DFT results

When CdTl2SnSb4 in #8 is calculated with GGA-PBE (remark: doubtful: it includes the strain energy of another functional's geometry), the energy of formation is 0.08 eV per atom.
When HfSi in #65 is calculated with AM05, the density of states within about 0.2 eV of the Fermi level is 0.408 states/eV per atom.
When B2 NiMn in #221 ([111] axis strained uniaxially by -4.5%) is calculated with MACE-MPA-0 (machine-learned potential), the energy relative to the unstrained cell is 27.20 meV/atom and the uniaxial stress, positive in tension is -16.24 GPa.
We ran GGA-PBE on In2GeSiO7 in #8 ((100) plane strained biaxially by -0.75%) and found that its volume is 12.8 Å³ per atom.
When rhombohedral KNbO3 is calculated with r2SCAN meta-GGA, the elastic constant C33 is 231.5 GPa, the elastic constant C44 is 34.03 GPa, the Poisson's ratio (Hill average) is 0.338, the longitudinal speed of sound in a polycrystal is 6.351 km/s, the transverse speed of sound in a polycrystal is 3.141 km/s and the elastic Debye temperature is 446.3 K.
When ScBiFe2O6 in #12 is calculated with MACE-MPA-0 (machine-learned potential), the volume is 12.1 Å³ per atom.
When IrSnO4 in #65 (under biaxial strain of +3% in the (100) plane, other dimensions fixed) is calculated with GGA-PBE, the density of states within about 0.2 eV of the Fermi level is 0.474 states/eV per atom, the spin polarisation near the Fermi level is -12.73 %, the largest spin moment on one atom is 0.357 μB, the energy relative to the unstrained cell is 32.27 meV/atom and the mean in-plane stress, positive in tension is 13.67 GPa.
We ran GGA-PBEsol on NbWAl6 in #65 and found that its computed band gap is 0.00 eV.